formula & space group & case & functional & remark & result \\
\hline
α-diplatinum silicide & - & at 1.5 GPa & r²SCAN & - & DOS near E_F (about ±0.2 eV) 0.234 states/eV per atom; avg. Fermi velocity v_F 11.17 10⁵ m/s \\
W7Mo & P-4m2 & - & r²SCAN & - & DOS near E_F (about ±0.2 eV) 0.295 states/eV per atom \\
diyttrium carbide & R-3m & - & PBE & - & DOS near E_F (about ±0.2 eV) 0.912 states/eV per atom; avg. Fermi velocity v_F 2.187 10⁵ m/s \\
N3VW2 & P-6m2 & - & PBEsol & - & DOS near E_F (about ±0.2 eV) 0.470 states/eV per atom; arithmetic mean of the Voigt and Reuss shear moduli 219.6 GPa; Hill-averaged Young's modulus 553.3 GPa; elastic constant C11 690.3 GPa; elastic constant C12 182.4 GPa; elastic constant C13 228.6 GPa \\
AuLi & P63/mmc & - & PBEsol & - & DOS near E_F (about ±0.2 eV) 0.242 states/eV per atom; orientationally averaged unscreened plasma frequency 5.728 eV; basal-plane Drude plasma energy ħω_p 3.696 eV; Drude plasma energy ħω_p along the c axis 8.431 eV; orientation-averaged ρλ product 15.41 10⁻¹⁶ Ω m²; in-plane ρλ product 30.02 10⁻¹⁶ Ω m² \\
PtCu3 & Pm-3m & - & r²SCAN & doubtful & DOS near E_F (about ±0.2 eV) 0.422 states/eV per atom; avg. Fermi velocity v_F 5.612 10⁵ m/s \\
AgCuTi2 & P3m1 & - & PBEsol & - & DOS near E_F (about ±0.2 eV) 0.869 states/eV per atom; avg. Fermi velocity v_F 2.038 10⁵ m/s; orientationally averaged unscreened plasma frequency 2.431 eV; basal-plane Drude plasma energy ħω_p 2.480 eV; Drude plasma energy ħω_p along the c axis 2.329 eV; orientation-averaged ρλ product 19.23 10⁻¹⁶ Ω m² \\
AgAlCu & P3m1 & - & WC & - & DOS near E_F (about ±0.2 eV) 0.304 states/eV per atom; avg. Fermi velocity v_F 9.226 10⁵ m/s \\